{"compound": "4H-SiC", "system": "Mg–O complex (Mg_Si–O_C), 4H polytype, charge -1, spin 1/2, on the hexagonal site of C and the quasi-cubic site of Si, about Cs symmetry, nucleus: Si with 3 C at 1.84 Å, with the most spin", "method": "HSE06", "remark": "the isotropic part lacks core polarization", "²⁹Si HFC A_xx (principal value of smallest magnitude) [MHz]": -52.8, "²⁹Si hyperfine parameter A_2 (principal values ordered by magnitude) [MHz]": -52.8, "largest-magnitude principal value of the ²⁹Si hyperfine tensor [MHz]": -209}
{"compound": "diamond cubic Si", "space_group": "Fd-3m", "system": "Pt on Si's site next to Sn on Si's site, charge -1, spin 1/2, about C1 symmetry, nucleus: Si with 4 Si at 2.35 to 2.37 Å, 3.86 Å from the atom with the most spin", "method": "HSE06", "remark": "sensitive to the k-mesh; rough, as it's sensitive to the k-mesh; the isotropic part lacks core polarization", "²⁹Si HFC A_xx (principal value of smallest magnitude) [MHz]": -22.4, "²⁹Si hyperfine parameter A_2 (principal values ordered by magnitude) [MHz]": -24.1, "largest-magnitude principal value of the ²⁹Si hyperfine tensor [MHz]": -32.8}